Relaxed structures from a DFT study of O on N's site at the perfect basal screw dislocation in GaN (P63mc)

They can include metastable forms and reference structures, such as a clean host or a free molecule. Learned potentials proposed many of the starting structures, and made any amorphous part.

The defect in the dipole's cell (Ga288N287O, charge -1), relaxed in r2SCAN:
576
Lattice="16.6421 -15.5336 1.5917 16.5744 15.5336 -1.592 0 0 12.7345" pbc="T T T"
N 23.261 7.464 -0.648
Ga 10.363 8.092 -0.649
Ga 23.258 5.517 -0.525
N 12.203 7.452 -0.488
Ga 21.424 8.099 -0.494
N 21.431 10.052 -0.486
Ga 12.201 10.688 -0.519
N 21.415 4.886 -0.364
Ga 12.219 5.503 -0.423
N 17.734 7.461 -0.399
Ga 15.894 8.096 -0.402
N 15.896 10.046 -0.417
Ga 17.734 10.684 -0.402
N 15.903 4.866 -0.308
Ga 17.739 5.51 -0.308
N 17.732 12.635 -0.334
Ga 15.889 13.272 -0.324
N 12.204 2.261 -0.181
Ga 21.359 2.934 -0.155
N 17.724 2.278 -0.112
Ga 15.893 2.916 -0.135
N 15.929 -0.317 0.143
Ga 17.761 0.329 0.122
N 21.429 -0.317 0.223
Ga 12.24 0.316 0.186
N 3.862 2.276 0.198
Ga 29.746 2.922 0.19
N 17.771 -2.901 0.322
Ga 15.932 -2.267 0.301
Ga 23.244 0.352 0.32
N 12.245 -2.922 0.396
Ga 21.46 -2.263 0.412
N 10.429 -0.327 0.382
Ga 10.413 -2.272 0.54
Ga 23.31 -4.841 0.633
N 23.295 -2.891 0.603
Ga 7.611 2.902 0.554
N 7.614 4.851 0.6
N 10.402 -5.506 0.669
N 25.987 2.319 0.659
Ga 26.031 5.521 0.715
N 27.008 -5.493 0.898
N 9.431 7.442 0.929
Ga 24.194 8.099 0.923
Ga 6.699 -4.85 0.951
N 6.69 -2.893 0.97
Ga 27.002 -2.217 0.964
N 27.005 -0.275 1.03
Ga 9.444 5.492 0.952
N 24.202 4.894 1.055
N 20.495 7.471 1.116
Ga 13.131 8.094 1.109
N 13.133 10.041 1.079
Ga 20.501 10.684 1.121
N 28.838 -2.901 1.156
Ga 4.853 -2.27 1.173
N 9.393 2.246 1.241
Ga 24.217 2.928 1.202
N 13.146 4.859 1.194
Ga 20.495 5.521 1.227
N 14.971 7.456 1.189
Ga 18.656 8.1 1.187
N 18.66 10.05 1.183
Ga 14.97 10.683 1.174
Ga 6.646 0.349 1.314
Ga 28.813 0.341 1.346
N 18.657 4.876 1.295
Ga 14.98 5.506 1.268
N 14.97 12.63 1.252
Ga 18.656 13.271 1.266
N 4.839 -0.318 1.382
N 32.535 -0.312 1.421
Ga 13.135 2.913 1.401
Ga 1.145 0.331 1.462
N 14.967 2.271 1.472
N 20.445 2.28 1.461
Ga 18.632 2.925 1.471
N 15.001 -13.258 1.709
Ga 18.681 -12.61 1.737
N 18.675 -0.315 1.744
Ga 15 0.322 1.718
N 13.175 -0.324 1.793
Ga 20.503 0.34 1.769
N 28.829 2.288 1.78
Ga 4.797 2.927 1.829
N 18.702 -10.659 1.903
Ga 15.02 -10.025 1.92
N 15.01 -2.906 1.91
Ga 18.692 -2.263 1.908
N 13.186 -10.661 2.002
Ga 20.537 -10.019 1.988
N 15.013 -8.074 1.995
Ga 18.697 -7.436 2.003
N 18.699 -5.486 1.996
Ga 15.012 -4.855 1.997
N 20.527 -2.901 2.003
Ga 13.171 -2.274 1.96
N 24.261 -0.293 2.005
Ga 9.445 0.317 1.965
N 6.592 2.242 2.017
N 20.536 -8.071 2.084
Ga 13.172 -7.438 2.07
N 13.174 -5.49 2.084
Ga 20.541 -4.85 2.062
Ga 27.017 2.977 2.096
N 24.243 -5.493 2.245
N 9.463 -2.906 2.174
Ga 24.245 -2.239 2.2
Ga 6.665 5.489 2.18
N 9.457 -8.063 2.273
Ga 24.237 -7.444 2.284
Ga 9.472 -4.859 2.274
N 27.013 4.919 2.258
N 7.63 -5.48 2.528
Ga 26.08 -4.838 2.471
N 26.071 -2.889 2.527
N 23.26 7.463 2.539
Ga 10.364 8.087 2.532
Ga 7.639 -2.257 2.552
Ga 26.05 0.387 2.64
N 10.389 4.849 2.587
Ga 23.265 5.506 2.654
N 12.204 7.45 2.694
Ga 21.425 8.101 2.694
N 21.43 10.054 2.699
Ga 12.205 10.677 2.664
N 3.921 -2.897 2.765
Ga 29.769 -2.259 2.773
N 7.686 -0.312 2.757
Ga 10.378 2.907 2.831
N 21.423 4.884 2.817
Ga 12.219 5.502 2.761
N 17.734 7.462 2.787
Ga 15.894 8.095 2.782
N 15.898 10.044 2.765
Ga 17.735 10.684 2.783
N 17.736 12.633 2.85
N 29.779 -0.312 2.918
N 23.201 2.263 2.877
N 15.901 4.866 2.876
Ga 17.737 5.512 2.879
Ga 15.894 13.269 2.86
N 2.08 -0.313 3.028
Ga 3.903 0.34 3.022
Ga 31.603 0.325 3.03
N 12.204 2.261 3.004
Ga 21.406 2.928 3.004
N 17.713 2.277 3.08
Ga 15.886 2.917 3.053
N 17.765 -13.256 3.307
Ga 15.934 -12.614 3.312
N 15.923 -0.316 3.33
Ga 17.753 0.329 3.311
N 21.442 -0.315 3.399
Ga 12.24 0.316 3.37
N 3.867 2.276 3.381
Ga 29.78 2.921 3.363
N 15.948 -10.663 3.495
Ga 17.78 -10.021 3.502
N 17.768 -2.901 3.509
Ga 15.93 -2.266 3.488
Ga 23.262 0.354 3.488
N 21.466 -10.657 3.582
Ga 12.267 -10.008 3.625
N 17.777 -8.072 3.589
Ga 15.936 -7.437 3.586
N 15.936 -5.487 3.591
Ga 17.776 -4.85 3.581
N 12.247 -2.914 3.581
Ga 21.462 -2.264 3.593
N 10.429 -0.325 3.567
N 26.002 2.262 3.589
N 12.248 -8.06 3.673
Ga 21.468 -7.44 3.691
N 21.469 -5.49 3.669
Ga 12.247 -4.862 3.684
Ga 10.412 -2.271 3.726
Ga 7.609 2.902 3.738
Ga 10.402 -7.438 3.845
Ga 23.31 -4.846 3.814
N 23.296 -2.896 3.778
N 7.613 4.851 3.784
N 23.304 -8.092 3.854
N 10.406 -5.487 3.857
Ga 26.049 5.521 3.879
N 27.011 -5.5 4.077
Ga 6.697 -4.841 4.14
Ga 9.444 5.491 4.136
N 9.431 7.441 4.113
Ga 24.197 8.097 4.106
N 6.689 -2.887 4.156
Ga 27.013 -2.25 4.158
N 27.03 -0.313 4.237
N 24.226 4.866 4.228
N 28.849 -2.913 4.339
Ga 24.255 2.9 4.342
N 20.496 7.466 4.3
Ga 13.132 8.088 4.293
N 13.138 10.033 4.262
Ga 20.501 10.683 4.307
Ga 4.851 -2.268 4.359
N 9.392 2.247 4.425
N 13.145 4.859 4.379
Ga 20.5 5.515 4.408
N 14.973 7.454 4.374
Ga 18.658 8.098 4.373
N 18.66 10.049 4.369
Ga 14.973 10.678 4.358
N 14.98 12.623 4.435
Ga 6.644 0.349 4.5
Ga 28.838 0.32 4.529
N 18.661 4.874 4.477
Ga 14.98 5.505 4.454
Ga 18.654 13.27 4.452
N 4.836 -0.316 4.568
N 32.545 -0.317 4.601
Ga 1.152 0.33 4.645
N 20.464 2.278 4.624
Ga 13.133 2.912 4.587
Ga 18.646 2.922 4.646
N 14.964 2.271 4.66
N 15.031 -13.261 4.891
Ga 18.687 -12.609 4.921
N 18.682 -0.314 4.925
Ga 14.999 0.322 4.905
Ga 20.513 0.338 4.948
N 28.846 2.265 4.926
N 13.174 -0.324 4.98
Ga 4.794 2.926 5.016
N 18.704 -10.658 5.088
Ga 15.029 -10.023 5.105
N 15.01 -2.906 5.096
Ga 13.171 -2.273 5.148
Ga 18.695 -2.263 5.092
Ga 9.445 0.318 5.149
Ga 27.031 2.939 5.108
N 13.202 -10.662 5.18
Ga 20.539 -10.019 5.173
N 15.017 -8.072 5.179
Ga 18.699 -7.435 5.188
N 18.7 -5.486 5.181
Ga 15.013 -4.855 5.183
Ga 20.542 -4.851 5.246
N 20.531 -2.902 5.186
N 24.267 -0.314 5.172
N 6.59 2.242 5.202
N 20.538 -8.072 5.269
Ga 13.176 -7.437 5.259
N 13.176 -5.489 5.271
N 24.238 -5.5 5.427
N 9.462 -2.905 5.361
Ga 24.246 -2.255 5.376
N 27.022 4.876 5.403
Ga 6.664 5.488 5.366
N 9.459 -8.063 5.453
Ga 24.235 -7.45 5.468
Ga 9.472 -4.857 5.463
N 7.63 -5.481 5.712
Ga 26.077 -4.859 5.652
N 26.065 -2.92 5.703
Ga 7.639 -2.257 5.738
N 23.266 7.446 5.717
Ga 10.364 8.085 5.719
Ga 26.055 0.341 5.832
N 10.388 4.849 5.771
Ga 23.277 5.486 5.825
Ga 12.212 10.665 5.849
N 7.685 -0.311 5.943
Ga 12.219 5.501 5.945
N 12.205 7.45 5.88
Ga 21.431 8.092 5.877
N 21.433 10.048 5.883
N 3.92 -2.898 5.951
Ga 29.78 -2.272 5.958
N 23.192 2.241 6.037
Ga 10.377 2.907 6.015
N 21.43 4.877 5.997
N 17.735 7.46 5.971
Ga 15.895 8.093 5.967
N 15.897 10.042 5.952
Ga 17.734 10.683 5.968
N 17.732 12.633 6.036
Ga 15.889 13.269 6.047
N 29.808 -0.329 6.092
N 15.904 4.865 6.06
Ga 17.74 5.509 6.062
N 2.076 -0.313 6.217
Ga 3.899 0.34 6.209
Ga 31.618 0.324 6.21
N 12.202 2.261 6.189
Ga 15.894 2.915 6.236
Ga 21.408 2.922 6.176
N 17.725 2.276 6.26
N 17.777 -13.258 6.491
Ga 15.949 -12.614 6.497
N 15.928 -0.317 6.514
Ga 17.76 0.328 6.494
N 25.973 2.253 6.536
Ga 29.778 2.912 6.526
N 21.446 -0.321 6.577
Ga 12.239 0.316 6.556
N 3.862 2.275 6.569
N 15.95 -10.663 6.682
Ga 17.781 -10.022 6.689
N 17.77 -2.901 6.693
Ga 15.932 -2.267 6.673
Ga 23.27 0.338 6.657
N 21.465 -10.658 6.768
Ga 12.269 -10.023 6.799
N 17.778 -8.072 6.774
Ga 15.936 -7.44 6.773
N 15.937 -5.49 6.776
Ga 17.776 -4.851 6.766
N 12.245 -2.921 6.767
Ga 21.467 -2.267 6.776
N 10.428 -0.327 6.752
N 12.247 -8.073 6.854
Ga 21.468 -7.439 6.876
N 21.471 -5.489 6.854
Ga 12.244 -4.871 6.872
Ga 10.413 -2.272 6.911
Ga 7.609 2.902 6.923
N 23.303 -8.094 7.04
Ga 10.4 -7.46 7.035
N 10.404 -5.502 7.044
Ga 23.313 -4.845 6.999
N 23.302 -2.894 6.964
N 7.613 4.851 6.969
Ga 26.068 5.431 7.061
N 27.012 -5.502 7.264
Ga 6.699 -4.849 7.326
N 6.689 -2.892 7.341
Ga 27.026 -2.289 7.324
Ga 9.444 5.491 7.321
N 9.431 7.441 7.299
Ga 24.209 8.068 7.286
N 27.077 -0.385 7.354
N 24.224 4.84 7.405
N 28.866 -2.932 7.524
Ga 4.852 -2.27 7.544
Ga 24.265 2.881 7.477
N 20.498 7.461 7.481
Ga 13.132 8.088 7.48
N 13.135 10.032 7.454
Ga 14.97 10.679 7.544
Ga 20.502 10.679 7.489
N 9.391 2.246 7.61
N 13.146 4.859 7.563
Ga 14.981 5.504 7.637
Ga 20.505 5.51 7.587
N 14.972 7.453 7.558
Ga 18.66 8.096 7.555
N 18.661 10.047 7.553
N 14.971 12.626 7.623
Ga 18.655 13.269 7.636
Ga 6.644 0.349 7.684
Ga 28.861 0.297 7.694
N 18.665 4.872 7.66
N 4.837 -0.319 7.753
N 32.533 -0.316 7.797
Ga 1.142 0.329 7.835
N 14.967 2.271 7.841
N 20.478 2.274 7.806
Ga 13.135 2.912 7.77
Ga 18.655 2.92 7.83
N 15.037 -13.263 8.064
Ga 18.68 -12.612 8.113
N 18.689 -0.314 8.108
Ga 15.001 0.321 8.088
Ga 20.524 0.333 8.13
N 28.883 2.238 8.072
N 13.175 -0.325 8.162
Ga 4.795 2.926 8.2
N 18.702 -10.661 8.276
Ga 15.019 -10.031 8.292
N 15.008 -2.911 8.28
Ga 13.171 -2.275 8.331
Ga 18.698 -2.263 8.276
N 24.3 -0.296 8.341
Ga 9.444 0.318 8.333
Ga 26.967 2.637 8.267
N 13.191 -10.675 8.362
Ga 20.537 -10.02 8.359
N 15.013 -8.08 8.364
Ga 13.166 -7.463 8.449
Ga 18.699 -7.436 8.373
N 18.701 -5.486 8.365
Ga 15.009 -4.863 8.368
Ga 20.544 -4.849 8.431
N 20.534 -2.899 8.37
N 6.59 2.241 8.386
N 20.538 -8.072 8.454
N 13.173 -5.508 8.458
N 9.462 -2.911 8.545
Ga 6.665 5.49 8.55
N 9.468 -8.126 8.638
N 24.242 -5.498 8.611
Ga 9.472 -4.864 8.646
Ga 24.263 -2.237 8.557
N 26.973 4.697 8.609
Ga 24.236 -7.448 8.652
Ga 26.08 -4.853 8.841
N 7.635 -5.502 8.893
N 26.076 -2.911 8.892
Ga 7.64 -2.259 8.922
Ga 26.148 0.43 8.924
N 23.266 7.435 8.897
Ga 10.363 8.088 8.904
N 10.389 4.849 8.955
Ga 23.276 5.473 9.006
Ga 12.202 10.679 9.034
N 3.92 -2.901 9.134
Ga 29.768 -2.27 9.15
N 7.686 -0.313 9.126
Ga 12.219 5.502 9.129
N 12.204 7.45 9.065
Ga 15.895 8.095 9.15
Ga 21.433 8.088 9.057
N 15.896 10.044 9.136
N 21.434 10.044 9.065
N 23.254 2.262 9.246
Ga 10.378 2.907 9.198
N 15.904 4.865 9.244
N 21.429 4.871 9.179
Ga 17.741 5.509 9.243
N 17.734 7.459 9.153
Ga 17.734 10.683 9.151
N 17.731 12.633 9.219
Ga 15.889 13.271 9.23
N 29.77 -0.324 9.306
N 2.076 -0.314 9.401
Ga 3.899 0.339 9.392
Ga 31.588 0.325 9.405
N 12.203 2.261 9.371
N 17.725 2.275 9.439
Ga 15.895 2.916 9.418
Ga 21.428 2.916 9.351
N 17.756 -13.258 9.683
Ga 15.916 -12.623 9.692
N 15.929 -0.318 9.696
Ga 12.24 0.316 9.738
Ga 17.762 0.328 9.675
Ga 29.694 2.9 9.733
N 21.467 -0.309 9.758
Ga 23.31 0.346 9.835
N 3.861 2.275 9.752
N 15.941 -10.671 9.869
Ga 17.774 -10.026 9.873
Ga 17.776 -4.851 9.949
N 12.244 -2.924 9.949
N 17.77 -2.901 9.875
Ga 15.932 -2.269 9.855
N 10.429 -0.328 9.934
N 21.466 -10.658 9.952
Ga 12.217 -10.098 9.986
N 12.229 -8.124 10.041
N 17.775 -8.075 9.958
Ga 15.933 -7.444 9.956
N 15.937 -5.493 9.959
N 21.473 -5.488 10.037
Ga 21.475 -2.258 9.957
Ga 21.469 -7.438 10.059
Ga 12.241 -4.873 10.051
N 23.308 -2.889 10.142
Ga 10.412 -2.273 10.093
Ga 7.61 2.902 10.106
N 23.304 -8.091 10.224
Ga 10.395 -7.474 10.21
N 10.404 -5.514 10.223
Ga 23.314 -4.84 10.18
N 7.614 4.851 10.152
Ga 26.042 5.428 10.223
N 27.008 -5.499 10.452
Ga 6.702 -4.856 10.505
N 6.69 -2.898 10.522
Ga 27.001 -2.24 10.519
Ga 9.444 5.492 10.505
N 9.43 7.443 10.483
Ga 24.204 8.07 10.464
N 27.006 -0.314 10.592
N 24.195 4.858 10.612
N 13.132 10.041 10.634
N 28.839 -2.913 10.712
Ga 4.853 -2.272 10.725
N 13.146 4.859 10.746
N 14.971 7.456 10.741
N 20.497 7.462 10.663
Ga 13.131 8.094 10.662
Ga 18.659 8.097 10.737
N 18.661 10.048 10.735
Ga 14.967 10.683 10.726
Ga 20.502 10.681 10.67
N 9.393 2.246 10.793
N 18.662 4.873 10.843
Ga 14.981 5.506 10.819
Ga 20.501 5.51 10.769
N 14.965 12.632 10.804
Ga 18.655 13.271 10.817
N 4.838 -0.319 10.934
Ga 6.645 0.349 10.866
Ga 28.793 0.328 10.906
O 25.685 2.088 10.85
Ga 24.049 2.925 10.859
N 32.532 -0.314 10.977
Ga 1.141 0.331 11.015
N 14.968 2.27 11.023
N 20.479 2.281 10.987
Ga 13.136 2.913 10.953
Ga 18.653 2.92 11.008
N 14.979 -13.261 11.27
Ga 18.678 -12.611 11.294
N 13.175 -0.325 11.344
N 18.692 -0.312 11.289
Ga 15.001 0.321 11.269
Ga 20.528 0.339 11.308
N 28.74 2.284 11.34
Ga 4.796 2.926 11.382
N 18.701 -10.661 11.457
Ga 15.005 -10.038 11.47
Ga 20.536 -10.019 11.541
N 15.007 -8.084 11.545
N 18.702 -5.486 11.547
Ga 15.008 -4.862 11.548
N 15.008 -2.911 11.462
N 20.536 -2.898 11.549
Ga 13.17 -2.275 11.512
Ga 18.699 -2.262 11.457
Ga 9.445 0.317 11.515
N 13.172 -10.684 11.557
N 20.537 -8.072 11.636
Ga 13.162 -7.462 11.616
Ga 18.698 -7.436 11.555
N 13.171 -5.508 11.633
Ga 20.544 -4.849 11.612
N 24.22 -0.311 11.562
N 6.591 2.241 11.569
N 9.463 -2.912 11.726
Ga 6.665 5.491 11.732
N 9.462 -8.128 11.812
Ga 24.236 -7.443 11.836
N 24.24 -5.491 11.796
Ga 9.471 -4.865 11.825
Ga 24.238 -2.244 11.753
Ga 26.966 2.992 11.831
N 26.989 4.907 11.821
Ga 26.078 -4.84 12.025
N 7.635 -5.501 12.075
N 26.063 -2.894 12.081
Ga 7.64 -2.259 12.102
Ga 25.976 0.445 12.11
N 10.389 4.849 12.138
N 3.92 -2.9 12.316
Ga 29.764 -2.255 12.327
N 7.687 -0.314 12.307
Ga 10.379 2.907 12.381
N 29.77 -0.304 12.476
N 23.138 2.267 12.5
N 2.077 -0.313 12.581
Ga 3.9 0.34 12.573
Ga 31.593 0.326 12.583
N 17.754 -13.256 12.861
Ga 15.917 -12.616 12.865
N 15.939 -10.666 13.047
N 21.466 -10.657 13.133
Ga 17.773 -10.024 13.053
N 17.773 -8.073 13.139
Ga 15.932 -7.442 13.134
N 15.936 -5.491 13.14
Ga 17.775 -4.851 13.13
Ga 12.254 -10.024 13.173
N 12.241 -8.076 13.225
Ga 21.468 -7.438 13.242
N 21.47 -5.488 13.221
Ga 12.242 -4.872 13.231
N 23.304 -8.09 13.407
Ga 10.392 -7.465 13.386
